Crystal & System & Theory & Remark & log10 of the relative uptake rate on Cu(111) versus HfO$_2$ at 150 °C & log10 of the relative uptake rate on Cu(111) versus HfO$_2$ at 250 °C \\
\hline
bare Cu(111) versus amorphous HfO2 with 6.7 OH per nm² & initial uptake of (cyclopentadienyl)tris(dimethylamido)hafnium after the inhibitor 2,2,6,6-tetramethyl-3,5-heptanedione (enol) (100 Pa; a full layer wherever it stays), precursor at 10 Pa & transition-state theory on optB88-vdW//r²SCAN+rVV10 (no better than guessing on published processes) & r2SCAN+rVV10 missed its lab check on sticking probabilities; first steps on ideal surfaces, not a film's selectivity; one patch of a glass that a learned potential made; this approach missed its lab check on selectivity; uptake on Cu(111) is rough & 48.6 & 40.1 \\